Simulation summary

H-passivated Si(100)-(2×1), each dimer atom bonded to one H, reaction Si-H* + MgCp2 → Si-Mg(C5H5)* + CpH (ligand exchange on a hydrogen-ended surface), surface supercell of 1.18 nm² / HSE06-D3(BJ)//r²SCAN+rVV10 (remark: not checked against measurements) / transition-state energy relative to the adsorbed state: 1.31 eV / E_TS relative to separated reactants: 0.69 eV / reverse activation energy from the adsorbed products: 0.68 eV / overall barrier height, largest energy difference between any state and a later, higher one, counting desorption: 1.31 eV
a-SiO2 surface with OH coverage of 4.1 nm⁻², etch step (*O)3SiF + H2O(g) + H2O(g) → (*O)2SiF(OH) + *OH + H2O(g) (H2O breaking the Si-O back bond, with a second H2O as the proton's relay), reacting Si: initial d(Si-F) = 1.58 Å, d(Si-O) = 1.60, 1.61, 1.63 Å, 1.61 Å bond broken, 1.45 nm² supercell / RPBE//r²SCAN+rVV10 (remark: r2SCAN+rVV10 missed its lab check on barriers; a higher saddle may lie on the way; one patch of a glass that a learned potential made; one site of one small amorphous model; other bonds change too; the reference surface relaxed to a lower form; the surface is metastable, as it has a lower form) / intrinsic activation barrier (referenced to the adsorbed reactants): 0.90 eV / TS energy relative to isolated reactants: 0.45 eV / reverse activation energy relative to the adsorbed products: 1.85 eV